Computed values

Calculations on Ta2W3 (Fmmm, no. 69) (-2% uniaxial strain parallel to [100]) with EAM (force field) yield an energy relative to the unstrained cell of 5.655 meV/atom and a uniaxial stress, positive in tension of -5.438 GPa.
With r2SCAN+rVV10, we obtain for Tl4Ga4SSe7 (Pm) (+2% biaxial strain in the (001) plane) an energy relative to the unstrained cell of 5.578 meV/atom and a mean in-plane stress, positive in tension of 1.556 GPa.
With PBE+D3(BJ), we obtain for a sheet of SnGeSeTe (-0.8% uniaxial strain in its plane, at right angles to a shortest lattice vector) an energy relative to the unstrained cell of 0.154 meV/atom and a uniaxial stress, positive in tension of -0.129 N/m.
With MACE-MPA-0 (machine-learned potential), we obtain for Cu6PtGa (P4/mmm, no. 123) (-2% biaxial strain parallel to (110)) an energy relative to the unstrained cell of 6.843 meV/atom and a mean in-plane stress, positive in tension of -4.317 GPa.
Calculations on Cd2In3GaO8 (R-3m, no. 166) (+1.6% biaxial strain in (0001), no Poisson relaxation) with MACE-MPA-0 (machine-learned potential) yield an energy relative to the unstrained cell of 6.688 meV/atom and a mean in-plane stress, positive in tension of 4.676 GPa.
With GFN1-xTB (tight binding), we obtain for Sn3Ge4Si3 (R3m, no. 160) (under +5.4% shear between [1-100] and [0001]) an energy relative to the unstrained cell of 5.010 meV/atom and a shear stress of 1.133 GPa.
With MACE-MPA-0 (machine-learned potential), we obtain for SnGe3Te4 (Cm, no. 8) (+1.2% biaxial strain parallel to (001)) an energy relative to the unstrained cell of 0.994 meV/atom and a mean in-plane stress, positive in tension of 0.435 GPa.
Calculations on Y2Sc3N5 (C2/m) (+1.2% shear strain between [001] and [010]) with PET-OMat-S (machine-learned potential) yield an energy relative to the unstrained cell of 0.727 meV/atom and a shear stress of 1.518 GPa.
With DFT (PBEsol), we obtain for TiWAs2 (Imm2, no. 44) (+1% biaxial strain in (010), no Poisson relaxation) an energy relative to the unstrained cell of 3.447 meV/atom and a mean in-plane stress, positive in tension of 3.574 GPa.
With Tersoff (force field), we obtain for cubic GaAs (ε = -3% along [001], all other strain components zero) an energy relative to the unstrained cell of 8.055 meV/atom and a uniaxial stress, positive in tension of -3.856 GPa.
With PET-MAD-S 1.6 (machine-learned potential), we obtain for ZrMoN2 (P-6m2, no. 187) (under +3% shear between [1-100] and [11-20]) an energy relative to the unstrained cell of 3.800 meV/atom and a shear stress of 3.808 GPa.
Calculations on IrRh2 (P-3m1, no. 164) (-2.4% biaxial strain parallel to (0001)) with PET-MAD-S 1.6 (machine-learned potential) yield an energy relative to the unstrained cell of 32.12 meV/atom and a mean in-plane stress, positive in tension of -16.41 GPa.
With DFT (PBE), we obtain for LiAgNb2O6 (R3) (+1.2% biaxial strain in the (0001) plane) an energy relative to the unstrained cell of 2.827 meV/atom and a mean in-plane stress, positive in tension of 3.157 GPa.
With DFT (PBEsol), we obtain for K2BiCPO7 (P2_1/m, no. 11) (+1.5% uniaxial strain parallel to [100]) an energy relative to the unstrained cell of 0.231 meV/atom and a uniaxial stress, positive in tension of 0.477 GPa.
Calculations on Ir2Pt2GeSi3 (Pm) (+2% biaxial strain in the (001) plane, other dimensions held) with PET-OMat-S (machine-learned potential) yield an energy relative to the unstrained cell of 14.84 meV/atom and a mean in-plane stress, positive in tension of 7.397 GPa.
With rev-vdW-DF2, we obtain for Sn2S3Se (P3m1) (+1.5% biaxial strain in the (0001) plane, other dimensions held) an energy relative to the unstrained cell of 4.570 meV/atom and a mean in-plane stress, positive in tension of 2.041 GPa.
Calculations on CdPbSSe (R3m, no. 160) (+1.6% biaxial strain parallel to (0001)) with DFT (PBEsol) yield an energy relative to the unstrained cell of 3.207 meV/atom and a mean in-plane stress, positive in tension of 1.407 GPa.
Calculations on SnSi3C4 (P-43m, no. 215) (ε = +1% along [111], all other strain components zero) with PET-MAD-S 1.6 (machine-learned potential) yield an energy relative to the unstrained cell of 1.651 meV/atom and a uniaxial stress, positive in tension of 4.519 GPa.
Calculations on YAlO3 (R32) (-1% biaxial strain in the (0001) plane) with MACE-MPA-0 (machine-learned potential) yield an energy relative to the unstrained cell of 2.489 meV/atom and a mean in-plane stress, positive in tension of -3.439 GPa.
With SevenNet-0 (machine-learned potential), we obtain for Cd3Zn2Se5 (R3m) (+1.5% biaxial strain in the (11-20) plane, other dimensions held) an energy relative to the unstrained cell of 4.113 meV/atom and a mean in-plane stress, positive in tension of 1.551 GPa.
With MACE-MPA-0 (machine-learned potential), we obtain for In3GaSe4 (Cmmm, no. 65) (ε = +3% along [001], all other strain components zero) an energy relative to the unstrained cell of 4.601 meV/atom and a uniaxial stress, positive in tension of 1.932 GPa.
Calculations on MnFe2 (C2/m, no. 12) (-0.75% biaxial strain parallel to (001)) with MEAM (force field) yield an energy relative to the unstrained cell of 0.684 meV/atom and a mean in-plane stress, positive in tension of -1.234 GPa.
With Tersoff (force field), we obtain for Ge4Si (Imma, no. 74) (-3% biaxial strain parallel to (010)) an energy relative to the unstrained cell of 24.20 meV/atom and a mean in-plane stress, positive in tension of -6.122 GPa.
Calculations on Si3C2Ge (Pmm2, no. 25) (+0.8% biaxial strain parallel to (010)) with DFT (PBEsol) (remark: doubtful: the k-mesh, or the interpolation on it, may be too coarse) yield an energy relative to the unstrained cell of 1.379 meV/atom and a mean in-plane stress, positive in tension of 2.345 GPa.